Calculated properties

* reaction Al(dmap)I2* → AlI2* + dmap* on Al-terminated θ-CuAl2(001), dmap: 1-dimethylamino-2-propoxide: r2SCAN+rVV10//rev-vdW-DF2 (remark: the same calculation in rev-vdW-DF2 missed its lab check; DFT didn't follow the whole path) E_a from the adsorbed reactant 1.26 eV, E_TS − E(gas-phase reactant) -0.92 eV
* the reaction H2* → 2 H* on Ru(10-11): r2SCAN+rVV10//rev-vdW-DF2 (remark: the same calculation in rev-vdW-DF2 missed its lab check; it probably has a faster way to split) E_a from the adsorbed reactant 0.02 eV, E_TS − E(gas-phase reactant) -0.67 eV
* H loss from cyclo[C(CH2CH3)CH2CH2CH2CH]* to the surface, giving cyclo[C(CH2CH3)CH2CH2CHCH]* + H*, on Rh(211): optB88-vdW//rev-vdW-DF2 (remark: the same calculation in rev-vdW-DF2 missed its lab check) E_a from the adsorbed reactant 0.38 eV, E_TS − E(gas-phase reactant) -1.66 eV
* CH3C(CH)CH3* → CH3C(C)CH3* + H* on Al/Co-terminated CoAl(110): optB88-vdW//rev-vdW-DF2 (remark: the same calculation in rev-vdW-DF2 missed its lab check) E_a from the adsorbed reactant 0.07 eV
* reaction Ni(Me-amd)2* → Ni(Me-amd)* + Me-amd* on Ni/Si-terminated NiSi(111), Me-amd: N,N'-dimethylacetamidinate: rev-vdW-DF2 (remark: this method missed its lab check) E_a from the adsorbed reactant 0.20 eV, E_TS − E(gas-phase reactant) -4.67 eV
* reaction AlCpCl2* → AlCl2* + (Cp)* on Al-terminated Al3Ti(110): r2SCAN+rVV10//rev-vdW-DF2 (remark: the same calculation in rev-vdW-DF2 missed its lab check; the saddle has no imaginary mode on a rigid slab) E_a from the adsorbed reactant 0.59 eV, E_TS − E(gas-phase reactant) -1.54 eV
* decomposition of surface-bound CH3F to surface-bound CH3 and fluorine adatom on Mo(111): optB88-vdW//rev-vdW-DF2 (remark: the same calculation in rev-vdW-DF2 missed its lab check) E_a from the adsorbed reactant 0.66 eV, E_TS − E(gas-phase reactant) 0.21 eV
* reaction HMe-amd* → Me-amd* + H* on Al/Sc-terminated Al3Sc(111), HMe-amd: N,N'-dimethylacetamidine, Me-amd: N,N'-dimethylacetamidinate: rev-vdW-DF2 (remark: this method missed its lab check) E_a from the adsorbed reactant 0.75 eV, E_TS − E(gas-phase reactant) -0.99 eV